[GGA-PBEsol] Ge₂PdSrZn (I4̄m2, #119): atomic volume = 19.3 Å3/atom
[r²SCAN] Al₃IrLa (I4mm, #107): theoretical bandgap energy = 0.00 eV
[MS-PBEl] Ge₂Hf₂Ru (P4/mbm, #127), (100) slab, t_film = 9.6 Å: work function = 3.99 eV
[GGA-PBEsol] K3Ag5F8 (Amm2): CBM effective mass = 0.43 m₀
[HSE12s] Co₂NiPd₂ (R3m, #160), (112̄0) slab, t_film = 5.2 Å (remark: doubtful: the run may have ended in a false, metastable or unconverged electronic or spin state): magnetic moment = 1.12 Bohr magnetons per atom
[TM] delafossite AgGaO₂ (R3̄m, #166), Ge_{Ag}, sublattice concentration 1/7 (remark: doubtful): total magnetic moment per cell = 0.490 μB, largest atomic spin magnetic moment = 0.117 μB
[r²SCAN] AlBaF₆Li (P312, #149), V_{F} (q = 0), simulation box of 27 atoms: theoretical widest gap in the density of states around E_F = 5.437 eV, theoretical electronic gap between occupied and empty levels = 1.111 eV
[PET-OMAD-S+D3(BJ) (machine-learned potential)] IrSiTe (P2₁/c, #14): formation energy per atom = -0.54 eV per atom
[r²SCAN] FeB-type SiTi (Pnma, #62), (110) slab, t_film = 9.5 Å: γ_surf = 1.90 J/m^2
[GGA-PBEsol] UPtGa (P-62m): atomic volume = 18.7 Å3/atom
[GGA-PBEsol] GeMo₂Si₃ (Amm2, #38), (010) slab, t_film = 9.1 Å: work function = 4.29 eV
[r²SCAN] Ga₅Ti₄V (P4/mmm, #123), (110) slab, t_film = 7.7 Å: work function = 4.12 eV